Calculated properties

| Formula | Symmetry | Case | Functional | Maximum local spin moment [μ_B] |
|---|---|---|---|---|
| BiFePbBaO6 | F-43m | AFM stacking of FM (111) layers | PBE | 2.380 |